- LiBaBr3 in Ama2: r²SCAN+rVV10 volume 28.8 Å³ per atom
- Sr3GeS4 in Cm: r²SCAN+rVV10 effective mass of electrons 0.38 m0
- CsTlF2 in P4mm: HSE06 calculated minimum vertical gap between the valence and conduction bands 4.40 eV
- Na3LuF6 in P21/c: r²SCAN ΔH_f -3.51 eV/atom
- Ba4OBr3Cl3 in P63mc: r²SCAN+rVV10 (remark: without LO-TO splitting) top zone-centre optical mode 329 cm-1
- InSnTeI in Pmn21: HSE06 calculated VBM–CBM gap 1.30 eV
- NaUTeO6 in C2/m: r²SCAN optical permittivity ε_opt 4.99, lowest optical phonon frequency -168 cm-1, highest optical phonon frequency for q → 0 including the nonanalytic term 774 cm-1
- Ba2Cu2I in P-6m2: PBEsol phonon-limited electrical resistivity at 300 K in the lowest-resistivity direction 38.10 μΩ-cm, electrical resistivity anisotropy ratio (max/min) 25.84, phonon contribution to the electrical resistivity at 77 K (Ziman formula) 12.31 μΩ-cm, phonon-limited (1/ρ)(dρ/dT) at T = 300 K 0.34 % per K, τ_Drude(300 K) 9.8 fs, unscreened plasma energy ħω_p calculated with the PBEsol functional 2.98 eV
- GdAc4S5 in I4/m: r²SCAN+rVV10 net magnetization 0.71 μB/atom
- LiBF4 in I41/amd: r²SCAN ε(0) 17.8
- RbReO4 in I-42m: r²SCAN ΔH_f -1.98 eV/atom; vs experiment: RbReO4 (I41/a): formation enthalpy -1102.9 kJ/mol (298 K)
- beta-NbPt3: r²SCAN net magnetization 0.00 μB/atom
- SrSnSeS in P4mm: r²SCAN+rVV10 volume 27.8 Å³ per atom
- CaV2O6 in C2/m: G0W0@r²SCAN (without spin-orbit coupling, for such light atoms) calculated direct QP gap (G₀W₀+SOC) 5.04 eV, calculated difference between the direct and fundamental band gaps (G0W0+SOC) 0.03 eV
- Li3In2 in R-3m: r²SCAN resistivity ρ at 300 K 11.7 μΩ-cm
- AgSbI4 in Imma: r²SCAN+rVV10 net magnetization 0.00 μB/atom